GFN1-xTB (tight binding) gives CSi2 (space group P-3m1, No. 164) a bulk modulus of 129 GPa.

GGA-PBE predicts that MnZnF4 (space group Cmmm, No. 65) has a largest spin moment on one atom of 4.575 μB.

GGA-PBE gives Ba2Mn3Ir (space group Ama2) a volume of 24.1 Å³/atom.

Stillinger-Weber (force field) predicts that CdHgSe2 (space group P-4m2, No. 115) (-3% biaxial strain in the (001) plane) (remark: without LO-TO splitting) has a highest zone-center phonon frequency of 251 cm-1.